compound, functional, d_min (film–substrate) [Å]
Pnma SrZnO2(001) on Fd-3m C(111), r2SCAN+rVV10, 1.38